Crystal	System	Method	Remark	Result
bulk AlSb (F-43m) in which Ge substitutes for 6.25% of the Al (N_Ge = 1.1×10²¹ cm⁻³)	periodic doping, neutral charge state, lattice vectors held at pristine r2SCAN+rVV10 values, SOC off	LAK on r2SCAN geometries	not checked against measurements	calculated centre of gravity of the minority-spin impurity band in the band gap above the top of the valence band 1.51 eV; calculated lower edge of the spin-down (minority) in-gap impurity band relative to EV 1.07 eV; calculated energy from the top of the valence band to the top of the minority-spin impurity band within the bandgap 1.64 eV; in-gap impurity band (IB) occupancy for minority spin 6 %; dopant (Ge) contribution to the spin-minority defect band in the gap 20 %; degree of localisation of the minority-spin in-gap impurity band on the atoms neighbouring Ge 47 %
α-Ga2O3 (R-3c) with Ce on 1.56% of the Ga sites (6.5×10²⁰ cm⁻³)	periodic array of neutral dopants, at the undoped r2SCAN lattice, no spin-orbit coupling	TASK on r2SCAN geometries	not checked against measurements; dopant states pin the Fermi level, so the carrier count is an estimate	calculated centre of gravity of the minority-spin impurity band in the band gap above the top of the valence band 0.19 eV; calculated lower edge of the spin-down (minority) in-gap impurity band relative to EV 0.17 eV; calculated energy from the top of the valence band to the top of the minority-spin impurity band within the bandgap 0.22 eV; in-gap impurity band (IB) occupancy for minority spin 100 %; dopant (Ce) contribution to the spin-minority defect band in the gap 7 %; degree of localisation of the minority-spin in-gap impurity band on the atoms neighbouring Ce 48 %